DFT results

| crystal | symmetry | case | method | result |
|---|---|---|---|---|
| Hf7S2Se12 | P-3 | - | a learned potential, on slabs that it relaxed and DFT didn't | mean surface energy of the equilibrium shape, from slabs that a learned potential relaxed and DFT didn't 0.28 J/m²; share of the equilibrium shape on its main form of face, from slabs that a learned potential relaxed and DFT didn't 75 %; flatness of the equilibrium shape, from slabs that a learned potential relaxed and DFT didn't 5.85; elongation of the equilibrium shape, from slabs that a learned potential relaxed and DFT didn't 1; sphericity of the equilibrium shape, from slabs that a learned potential relaxed and DFT didn't 0.58 |
| Cu3O4V | I-42m | - | a learned potential, on slabs that it relaxed and DFT didn't | mean surface energy of the equilibrium shape, from slabs that a learned potential relaxed and DFT didn't 0.52 J/m²; share of the equilibrium shape on its main form of face, from slabs that a learned potential relaxed and DFT didn't 74 %; flatness of the equilibrium shape, from slabs that a learned potential relaxed and DFT didn't 1.03; elongation of the equilibrium shape, from slabs that a learned potential relaxed and DFT didn't 1; sphericity of the equilibrium shape, from slabs that a learned potential relaxed and DFT didn't 0.91 |
| HfNa8O18Si6 | R-3m | - | a learned potential, on slabs that it relaxed and DFT didn't | mean surface energy of the equilibrium shape, from slabs that a learned potential relaxed and DFT didn't 1.43 J/m²; share of the equilibrium shape on its main form of face, from slabs that a learned potential relaxed and DFT didn't 64 %; flatness of the equilibrium shape, from slabs that a learned potential relaxed and DFT didn't 1.31; elongation of the equilibrium shape, from slabs that a learned potential relaxed and DFT didn't 1; sphericity of the equilibrium shape, from slabs that a learned potential relaxed and DFT didn't 0.93 |
| B2 RuTi | Pm-3m | - | a learned potential, on slabs that it relaxed and DFT didn't | mean surface energy of the equilibrium shape, from slabs that a learned potential relaxed and DFT didn't 3.30 J/m²; share of the equilibrium shape on its main form of face, from slabs that a learned potential relaxed and DFT didn't 49 %; flatness of the equilibrium shape, from slabs that a learned potential relaxed and DFT didn't 1; elongation of the equilibrium shape, from slabs that a learned potential relaxed and DFT didn't 1; sphericity of the equilibrium shape, from slabs that a learned potential relaxed and DFT didn't 0.97 |
| MgSb6 | P-31m | - | a learned potential, on slabs that it relaxed and DFT didn't | mean surface energy of the equilibrium shape, from slabs that a learned potential relaxed and DFT didn't 0.26 J/m²; share of the equilibrium shape on its main form of face, from slabs that a learned potential relaxed and DFT didn't 47 %; flatness of the equilibrium shape, from slabs that a learned potential relaxed and DFT didn't 1; elongation of the equilibrium shape, from slabs that a learned potential relaxed and DFT didn't 1.23; sphericity of the equilibrium shape, from slabs that a learned potential relaxed and DFT didn't 0.94 |
| LaSi | Cmcm | - | a learned potential, on slabs that it relaxed and DFT didn't | mean surface energy of the equilibrium shape, from slabs that a learned potential relaxed and DFT didn't 1.16 J/m²; share of the equilibrium shape on its main form of face, from slabs that a learned potential relaxed and DFT didn't 27 %; flatness of the equilibrium shape, from slabs that a learned potential relaxed and DFT didn't 1.02; elongation of the equilibrium shape, from slabs that a learned potential relaxed and DFT didn't 1.31; sphericity of the equilibrium shape, from slabs that a learned potential relaxed and DFT didn't 0.95 |
| Gd4NiSi3O13 | P63 | - | a learned potential, on slabs that it relaxed and DFT didn't | mean surface energy of the equilibrium shape, from slabs that a learned potential relaxed and DFT didn't 1.65 J/m²; share of the equilibrium shape on its main form of face, from slabs that a learned potential relaxed and DFT didn't 39 %; flatness of the equilibrium shape, from slabs that a learned potential relaxed and DFT didn't 1.33; elongation of the equilibrium shape, from slabs that a learned potential relaxed and DFT didn't 1; sphericity of the equilibrium shape, from slabs that a learned potential relaxed and DFT didn't 0.96 |
| Bi3Ga5O12 | Ia-3d | - | a learned potential, on slabs that it relaxed and DFT didn't | mean surface energy of the equilibrium shape, from slabs that a learned potential relaxed and DFT didn't 1.23 J/m²; share of the equilibrium shape on its main form of face, from slabs that a learned potential relaxed and DFT didn't 47 %; flatness of the equilibrium shape, from slabs that a learned potential relaxed and DFT didn't 1; elongation of the equilibrium shape, from slabs that a learned potential relaxed and DFT didn't 1; sphericity of the equilibrium shape, from slabs that a learned potential relaxed and DFT didn't 0.96 |
| Ba3BeO5 | Pma2 | - | a learned potential, on slabs that it relaxed and DFT didn't | mean surface energy of the equilibrium shape, from slabs that a learned potential relaxed and DFT didn't 0.71 J/m²; share of the equilibrium shape on its main form of face, from slabs that a learned potential relaxed and DFT didn't 26 %; flatness of the equilibrium shape, from slabs that a learned potential relaxed and DFT didn't 1.35; elongation of the equilibrium shape, from slabs that a learned potential relaxed and DFT didn't 1.06; sphericity of the equilibrium shape, from slabs that a learned potential relaxed and DFT didn't 0.91 |
| NaBaBi | P-62m | face: (0 0 1) | a learned potential, on slabs that it relaxed and DFT didn't | mean surface energy of the equilibrium shape, from slabs that a learned potential relaxed and DFT didn't 0.57 J/m²; share of the equilibrium shape on its main form of face, from slabs that a learned potential relaxed and DFT didn't 31 %; flatness of the equilibrium shape, from slabs that a learned potential relaxed and DFT didn't 1.08; elongation of the equilibrium shape, from slabs that a learned potential relaxed and DFT didn't 1; sphericity of the equilibrium shape, from slabs that a learned potential relaxed and DFT didn't 0.97; share of the equilibrium shape on {001}, from slabs that a learned potential relaxed and DFT didn't 0.00 % |
| Ca2Hf3S8 | Pbam | - | a learned potential, on slabs that it relaxed and DFT didn't | mean surface energy of the equilibrium shape, from slabs that a learned potential relaxed and DFT didn't 0.67 J/m²; share of the equilibrium shape on its main form of face, from slabs that a learned potential relaxed and DFT didn't 27 %; flatness of the equilibrium shape, from slabs that a learned potential relaxed and DFT didn't 1.03; elongation of the equilibrium shape, from slabs that a learned potential relaxed and DFT didn't 1.01; sphericity of the equilibrium shape, from slabs that a learned potential relaxed and DFT didn't 0.89 |
| hexagonal B2Nb | - | - | a learned potential, on slabs that it relaxed and DFT didn't | mean surface energy of the equilibrium shape, from slabs that a learned potential relaxed and DFT didn't 2.36 J/m²; share of the equilibrium shape on its main form of face, from slabs that a learned potential relaxed and DFT didn't 97 %; flatness of the equilibrium shape, from slabs that a learned potential relaxed and DFT didn't 1.04; elongation of the equilibrium shape, from slabs that a learned potential relaxed and DFT didn't 1; sphericity of the equilibrium shape, from slabs that a learned potential relaxed and DFT didn't 0.89 |